Crystal  Symmetry  Theory  Density [g/cm³]  Energy above competing phases [meV/atom]  Cohesive energy [eV/atom]
OsIrSiP7  P21, No. 4  DFT (r2SCAN)  6.51  47  4.87